With HSE06 on r2SCAN geometries, we obtain for a Ga atom (bonded to 4 O; to 5 O without the defect; 2.51 Å from the defect) at an O vacancy (charge 0; the missing O was bonded to 3 In and 1 Ga; nearest metals In at 1.9 Å, In at 2.0 Å, In at 2.5 Å, Ga at 2.5 Å and Ga at 2.9 Å) in InGaZnO4 with an amorphous structure (remark: such values missed their lab check; a learned potential made the glass; the sign means little, as η is near 1) a ⁷¹Ga quadrupole coupling C_Q (eQV_zz/h) of -17.9 MHz.